Simulation summary

PET-OMat-S (machine-learned potential) predicts that a free-standing 2D crystal of Ge4SeTe3 has a mixing enthalpy ΔH_mix with respect to GeSe and GeTe in the same 2D structure of 5.885 meV per atom.
DFT-PBEsol predicts that a free-standing 2D crystal of Ge4Se3Te has a mixing enthalpy ΔH_mix with respect to GeSe and GeTe in the same 2D structure of 11.20 meV per atom.
DFT-r2SCAN predicts that a free-standing 2D crystal of Ge2SeTe (remark: doubtful: it includes the strain energy of another functional's geometry) has a mixing enthalpy ΔH_mix with respect to GeSe and GeTe in the same 2D structure of 9.138 meV per atom.